## double perovskite Sr2CeIrO6, (010) surface, 5.8 Å thick
r²SCAN results
electron affinity χ: 3.6 eV

## Nb3S4 (P63/m)
GFN1-xTB (tight binding) results
near-Fermi-level density of states (DOS, window half-width ≈ 0.4 eV): 0.950 states/eV per atom

## NaBa2O6I (I4/mmm), F substituting for O, 1 in 18
HSE06 results
calculated largest spacing between adjacent energy levels near the Fermi level: 1.552 eV
calculated ε(lowest unoccupied) − ε(highest occupied): 1.517 eV
total spin magnetic moment of the cell: 1 Bohr magnetons
largest local magnetic moment (spin contribution): 0.217 Bohr magnetons

## Ba2HfO4 (I4/mmm), (001) surface, 20.0 Å thick
r2SCAN+D3(BJ) results
valence band maximum below the vacuum level: 3.8 eV

## SrPtZn (Pnma), (010) surface, 8.9 Å thick
HSE03+SOC results
remark: doubtful
near-Fermi-level density of states (DOS, window half-width ≈ 0.2 eV): 0.373 states/eV per atom

## GdZnAsO (P4/nmm)
GGA-PBEsol results
largest local magnetic moment (spin contribution): 6.833 Bohr magnetons

## RhAuCuZn (F-43m), (110) surface, 10.6 Å thick
HSE12s results
calculated energy gap: 0.0 eV

## In2Ga2PAs3 (Pm), neutral P-on-In antisite (site 2 of 4), 32-atom cell
HSE06 results
calculated ε(lowest unoccupied) − ε(highest occupied): 0.000 eV